Calculated properties

The reaction O-H* + Ru(C6H6)(chd) → O-Ru(chd)(C6H6·H)* (Ru(C6H6)(chd) = (benzene)(1,3-cyclohexadiene)ruthenium) on amorphous SiO2 with a methylated surface, used as a model of SiOCH, having 2.8 Si-CH3 and 1.4 OH per square nanometer (1.45 nm² cell, gas at 10 Pa) was studied in transition-state theory on ωB97M-V//r2SCAN+rVV10 (remark: r2SCAN+rVV10 missed its lab check on sticking probabilities; a higher saddle may lie on the way; a lower path may exist; one patch of a glass that a learned potential made; the product can fall back, so it assumes a further step that takes 1 s; the slab may have a lower form; with estimated vibrations), where its log10 of the net rate per site in s⁻¹, ignoring competing reactions (150 °C) equals -17.2, its log10 of the net rate per site in s⁻¹, ignoring competing reactions (250 °C) equals -16.9, its log10 of the net rate per site in s⁻¹, ignoring competing reactions (350 °C) equals -16.7 and its log10 of the net rate per site in s⁻¹, ignoring competing reactions (450 °C) equals -16.5.